DFT results

Formula; Symmetry; Method; Remark; Formation enthalpy [eV atom⁻¹]
WMo2VSeO7; Cm; DFT-LDA; doubtful: it includes the strain energy of another functional's geometry; -2.11
Ga7N2P5; R3m; DFT-LDA; -; -0.36
AlC2MgZr4; P-6m2; DFT (PBEsol); doubtful: it includes the strain energy of another functional's geometry; -0.62
Br2Cl4Cs2GeSn; I4/mmm; DFT (PBEsol); -; -1.41
N3Sc2Y; Immm; DFT (PBEsol); -; -1.98
B3C3MoNb5; P3m1; r2SCAN meta-GGA; -; -0.50
As4GaIn2Sb; I-4; DFT (PBEsol); -; 0.00
TiPt2S6; P-3m1; PET-MAD-S 1.6 (machine-learned potential); doubtful: it includes the strain energy of another functional's geometry; -0.82